DFT results

Compound & Space group & Case & Method & Result \\
\hline
Sr$_{3}$HfV$_{2}$O$_{9}$ & C2 & - & r2SCAN+U and HSE06 & C$_{44}$ 103 GPa; C$_{55}$ 105 GPa; C$_{66}$ 100 GPa; C$_{15}$ -2.6 GPa; C$_{25}$ 11.9 GPa; C$_{35}$ 4.8 GPa \\
NbP2 & C2/m & - & HSE06 + spin-orbit coupling & intrinsic S(300 K) along the σ$_{max}$ axis -2 uV/K; intrinsic S(600 K) along the σ$_{max}$ axis -19 uV/K; intrinsic S(900 K) along the σ$_{max}$ axis -35 uV/K; thermoelectric power of the undoped crystal along its second-best conducting axis at room temperature 65 uV/K; thermoelectric power of the undoped crystal along its second-best conducting axis at 600 K 69 uV/K; thermoelectric power of the undoped crystal along its second-best conducting axis at 900 K 48 uV/K \\
tolbachite (CuCl2) & C2/m & - & r2SCAN+rVV10 & square root of the a-axis mean-square displacement of Cu at 298 K 0.158 angstrom; square root of the b-axis mean-square displacement of Cu at 298 K 0.103 angstrom; √⟨u_c²⟩ of Cu at 298 K 0.172 angstrom; square root of the a-axis mean-square displacement of Cl at 298 K 0.157 angstrom; square root of the b-axis mean-square displacement of Cl at 298 K 0.113 angstrom; √⟨u_c²⟩ of Cl at 298 K 0.158 angstrom \\
BiPdSbO$_{6}$ & P312 & at 600 K & r²SCAN & percentage ratio of third-order to harmonic forces under classical thermal sampling 20; percent 4-phonon contribution to τ⁻¹ of heat-carrying phonons 13; percentage of lattice thermal conductivity from wave-like tunnelling 11 \\